At the DFT-r2SCAN level, the BiTa3O9 (101) surface (Pnma) shows a specific surface energy of 0.9 J m-2.

At the DFT-r2SCAN level, the defect chalcopyrite ZnAl2Se4 (101) surface (remark: may be polar) shows a specific surface energy of 0.5 J m-2.

According to r²SCAN+rVV10, the MgC20N2F28 (101) surface (P-1) has a specific surface energy of 0.2 J m-2.

At the DFT-r2SCAN level, the Sc3Sb2S (10-12) surface (P-3m1) shows a specific surface energy of 0.5 J m-2.